According to BLYP, the (010) surface of Au5Zn2Al2 (space group C2/m) (8.7 Å film) has an E_vac − E_F of 4.10 eV. According to GGA-PBEsol, a MnPtCuAl(110) slab (space group F-43m) (film thickness 10.6 Å) has an E_vac − E_F of 4.69 eV. At the optPBE-vdW level, a sheet of TaSnSSe3 (space group Pm) (2 layers) (remark: doubtful) shows an E_vac − E_F of 5.49 eV. At the HSE06 hybrid DFT level, a RhPtGe₂(010) slab (space group Pmn2₁) (film thickness 5.5 Å) (remark: doubtful) shows an E_vac − E_F of 4.76 eV.